Computed values

Q: What does r²SCAN+rVV10 give for AgY₂Te (Cmcm)?
A: The bare intraband plasma frequency ħω_p is 2.77 eV, the lowest principal unscreened plasma frequency is 1.64 eV, the energy of the lowest-lying plasmon is 14.14 eV, the localized surface plasmon resonance quality factor −ε1/ε2 at 633 nm is 0.32, the solar absorptance αs (opaque) is 51 % and the T_vis of a 10 nm film is 57 %.

Task: estimate the r2SCAN result for Zr₂Mg₂BaO₇ (I4/mmm).
Answer: shear modulus G 94.3 GPa, Young's modulus 236 GPa, Poisson ratio 0.25, theoretical density 5.17 g cm⁻³, bulk modulus of elasticity 155 GPa and universal anisotropy index A^U 0.12

Q: What does r2SCAN give for tetragonal Ni₂BaAs₂ (I4/mmm)?
A: The real part of the dielectric constant at a wavelength of 633 nm is 0.62 and the ε″(633 nm) is 8.6.

Task: estimate the r2SCAN result for CuUPN (P4/nmm).
Answer: E_f -1.15 eV/atom

Task: estimate the r²SCAN+rVV10 shifted to the HSE06 gap result for C8H20Br2CoN4O4 (P21/c).
Answer: static refractive index n(0) 1.61, electronic contribution to the dielectric constant 2.59, index of refraction at 589 nm 1.63, Δn (long-wavelength limit) 0.146, birefringence at 589 nm 0.154 and Abbe number Vd 49

Q: What does r2SCAN give for the 99Ru Mössbauer spectrum of PdRu₂La₆ (C2/m)?
A: The Ru isomer shift relative to Ru metal is 0.34 mm/s, the Ru quadrupole coupling constant is -0.47 mm/s, the EFG tensor eigenvalue Vzz for Ru is -6.05 ×10²¹ V/m² and the Ru quadrupolar asymmetry parameter ηQ is 0.70.

Q: What does r²SCAN+rVV10 give for Sn₃TeSe₈ (R-3m)?
A: The average Bader volume per Sn atom is 16.8 Å^3, the average Bader volume per Te atom is 21.6 Å^3 and the average Bader volume per Se atom is 31.5 Å^3.

Q: What does HSE06 give for SrCs₂BrCl₃ (Immm)?
A: The theoretical VBM–CBM gap is 6.01 eV.

Task: estimate the r2SCAN result for InTi₄C₃ (P6₃/mmc).
Answer: average Bader volume per Ti atom 9.0 Å^3, average Bader volume per In atom 25.6 Å^3 and average Bader volume per C atom 13.1 Å^3

Q: What does r²SCAN+rVV10 give for PdRb₂P₂ (Cmcm)?
A: The ⟨q_Bader⟩(Rb) is 0.76 e, the ⟨q_Bader⟩(Pd) is -0.22 e and the ⟨q_Bader⟩(P) is -0.66 e.

Task: estimate the r2SCAN result for VInCuO₅ (P2₁/c).
Answer: nearest-neighbour V–O distance 1.65 Å, nearest-neighbour Cu–O distance 1.92 Å and nearest-neighbour In–O distance 2.13 Å

Task: estimate the r2SCAN result for hafnium diphosphide (P4/nmm).
Answer: shortest P–P distance 2.50 Å and nearest-neighbour Hf–P distance 2.67 Å